Calculated properties

compound; space group; method; mass per unit volume [g/cm3]; decomposition energy (negative if stable) [meV per atom]; cohesive energy (E_coh) [eV per atom]
YAl₃C₃; #160; DFT-r2SCAN; 3.88; 28; 5.80